Simulation summary

With r2SCAN, we obtain for Li₄CdO₃ [R3̄m, rhombohedral] an energy separation ΔE to the next valence band of 0.00 eV. Calculations on Tl₄PbI₆ [Pbam, orthorhombic] with r2SCAN+rVV10 yield an energy separation ΔE to the next valence band of 0.00 eV. Calculations on Cs₂PoO₃ [P3̄, trigonal] with r2SCAN+rVV10 yield an energy separation ΔE to the next valence band of 0.05 eV. Calculations on LiTaO3 [P4mm] with r2SCAN yield an energy separation ΔE to the next valence band of 0.00 eV. With r2SCAN+rVV10, we obtain for BaScSe₃ [C2/m, monoclinic] an energy separation ΔE to the next valence band of 0.19 eV. Calculations on CaAg₂SnSe₄ [I222, orthorhombic] with r2SCAN+rVV10 yield an energy separation ΔE to the next valence band of 1.64 eV. With r2SCAN, we obtain for SiO2 [P-1] an energy separation ΔE to the next valence band of 0.00 eV. Calculations on Sr(OH)Br (strontium hydroxide bromide) [C2/m, monoclinic] with r2SCAN yield an energy separation ΔE to the next valence band of 0.09 eV. With r2SCAN, we obtain for TaO(AsO₄) [Pnma, orthorhombic] an energy separation ΔE to the next valence band of 0.00 eV. Calculations on TbTmMgS₄ [Imma, orthorhombic] with r2SCAN yield an energy separation ΔE to the next valence band of 0.00 eV. Calculations on AgBCl₄ [P4̄2c, tetragonal] with r2SCAN+rVV10 yield an energy separation ΔE to the next valence band of 0.12 eV. With r2SCAN, we obtain for Na₂S₂O₇ (sodium pyrosulphate) [P1̄, triclinic] an energy separation ΔE to the next valence band of 0.03 eV.